| compound | symmetry | system | theory | remark | result |
|---|---|---|---|---|---|
| silicon-I | - | boron-cobalt pair (B$_\text{Si}$–Co$_\text{i}$), charge 0, spin 1, about C3v symmetry, nucleus: Si with 4 Si at 2.35 to 2.37 Å, 4.4 Å from the atom with the most spin, mean of 6 alike | DD-PBE0 on HSE06 geometries | - | net spin on the atom (in its Voronoi cell) 0.008 electrons |
| monoclinic hafnium dioxide | P2$_{1}$/c | gold on the hafnium site (Au$_\text{Hf}$), charge 0, spin 1/2, about C1 symmetry, nucleus: Hf with 7 O at 2.04 to 2.26 Å, 2.1 Å from the atom with the most spin | r2SCAN on HSE06 geometries | this charge is never the stable one | net spin on the atom (in its Voronoi cell) -0.008 electrons |
| hafnon (hafnium orthosilicate) | - | nitrogen-vacancy pair (N$_\text{O}$–V$_\text{O}$), charge 0, spin 1/2, about Cs symmetry, nucleus: Hf with 6 O at 2.05 to 2.26 Å and 1 N at 2.11 Å, 3.05 Å from the atom with the most spin | HSE06 | this charge is never the stable one | net spin on the atom (in its Voronoi cell) 0.034 electrons; net d spin on the atom (in its PAW sphere) 0.016 electrons |
| alpha-quartz SiO2 | P3221 | Al on Si's site next to F on O's site, charge +1, spin 1/2, about C1 symmetry, nucleus: Si with 4 O at 1.59 to 1.65 Å, 1.65 Å from the atom with the most spin | DD-PBE0 on HSE06 geometries | HSE06, which gave the structure, may spread the hole too far | net spin on the atom (in its Voronoi cell) -0.011 electrons |
| 4H-silicon carbide | - | titanium-vacancy pair (Ti$_\text{Si}$–V$_\text{Si}$), 4H polytype, charge -3, spin 1/2, on the hexagonal site of Si and the quasi-cubic site of Si, about C1 symmetry, nucleus: Si with 4 C at 1.83 to 1.90 Å, 1.83 Å from the atom with the most spin | HSE06 | - | net spin on the atom (in its Voronoi cell) 0.008 electrons; net s spin on the atom (in its PAW sphere) -0.003 electrons; net p spin on the atom (in its PAW sphere) -0.008 electrons; net d spin on the atom (in its PAW sphere) 0.010 electrons |
| beta-silicon nitride | P6$_{3}$/m | carbon on the silicon site (C$_\text{Si}$), charge +1, spin 1/2, about Cs symmetry, nucleus: Si with 4 N at 1.73 to 1.75 Å, 3.34 Å from the atom with the most spin, mean of 2 alike | r2SCAN on HSE06 geometries | - | net spin on the atom (in its Voronoi cell) 0.000 electrons |
| bixbyite indium sesquioxide | - | fluorine-fluorine pair (F$_\text{O}$–F$_\text{i}$), charge +1, spin 1/2, about C1 symmetry, nucleus: F with 3 In at 2.12 to 2.28 Å and 1 F at 2.41 Å, part of the defect, 4.31 Å from the atom with the most spin | r2SCAN on HSE06 geometries | - | net spin on the atom (in its Voronoi cell) 0.000 electrons |
| cubic Y2O3 | Ia-3 | vacancy of Y, charge 0, spin 1/2, on the Y site with 6 O at a mean 2.28 Å, about C2 symmetry, nucleus: Y with 6 O at 2.23 to 2.35 Å, 5.02 Å from the atom with the most spin, mean of 2 alike | HSE06 | - | net spin on the atom (in its Voronoi cell) 0.001 electrons; net p spin on the atom (in its PAW sphere) 0.001 electrons |
| Si2N2O | Cmc21 | Ti on Si's site, charge -1, spin 1/2, about C1 symmetry, nucleus: Si with 1 O at 1.64 Å and 3 N at 1.67 to 1.75 Å, 2.99 Å from the atom with the most spin | r2SCAN on HSE06 geometries | - | net spin on the atom (in its Voronoi cell) 0.007 electrons |
| corundum (aluminium oxide) | - | silicon-vacancy pair (Si$_\text{Al}$–V$_\text{O}$), charge 0, spin 1/2, about C1 symmetry, nucleus: Si with 3 O at 1.78 to 1.93 Å, part of the defect and with the most spin | r2SCAN on HSE06 geometries | this charge is never the stable one | net spin on the atom (in its Voronoi cell) 0.259 electrons |
| cubic diamond (carbon) | - | substitutional fluorine (F$_\text{C}$), charge 0, spin 3/2, about C3v symmetry, nucleus: C with 4 C at 1.53 to 1.55 Å, 2.32 Å from the atom with the most spin, mean of 6 alike | r2SCAN on HSE06 geometries | a state with opposed spins is lower; not HSE06's ground state | net spin on the atom (in its Voronoi cell) 0.037 electrons |
| InGaZnO$_{4}$ (IGZO) | P2/m | hafnium-vacancy pair (Hf$_\text{In}$–V$_\text{Ga}$), Ga and Zn ordered in rows, charge -1, spin 1/2, on the In site with 6 O at a mean 2.19 Å, about C1 symmetry, nucleus: Zn with 4 O at 1.95 to 2.00 Å, 1.96 Å from the atom with the most spin, the higher in isotropic coupling's size of 2 such | DD-PBE0 on HSE06 geometries | - | net spin on the atom (in its Voronoi cell) 0.008 electrons |
| wurtzite aluminum nitride | P6$_{3}$mc | vacancy-hydrogen pair (V$_\text{Al}$–H$_\text{i}$), charge +1, spin 3/2, about Cs symmetry, nucleus: Al with 4 N at 1.87 to 1.88 Å, 1.88 Å from the atom with the most spin, mean of 2 alike, the lower in isotropic coupling's size of 2 such | HSE06 | a state with opposed spins is lower; the ground state is unsure | net spin on the atom (in its Voronoi cell) 0.001 electrons; net s spin on the atom (in its PAW sphere) -0.003 electrons; net p spin on the atom (in its PAW sphere) -0.005 electrons; net d spin on the atom (in its PAW sphere) 0.005 electrons |
| zinc-blende SiGe | F-43m | B on Ge's site next to a vacancy of Si, an ordered alloy, charge 0, spin 1/2, about Cs symmetry, nucleus: Si with 4 Ge at 2.40 to 2.41 Å, 2.4 Å from the atom with the most spin, mean of 2 alike | r2SCAN on HSE06 geometries | - | net spin on the atom (in its Voronoi cell) 0.040 electrons |
| monoclinic ZrO2 | P21/c | interstitial O next to interstitial O, charge +1, spin 1/2, about C1 symmetry, nucleus: Zr with 8 O at 2.10 to 2.28 Å, 2.22 Å from the atom with the most spin | PBEsol on HSE06 geometries | - | net spin on the atom (in its Voronoi cell) -0.009 electrons |